First-principles data

[LAK on r²SCAN geometries] non-crystalline InGaZnO4, O atom (bonded to 3 Ga; 3.10 Å from the defect) at interstitial H (charge -1; as H on metal; nearest metals Ga at 1.8 Å, In at 2.0 Å, Ga at 2.9 Å, In at 2.9 Å and In at 3.0 Å) (remark: such values missed their lab check; a learned potential made the glass; usually not the lowest form at this charge): C_Q (e²qQ/h) of ¹⁷O = 3.50 MHz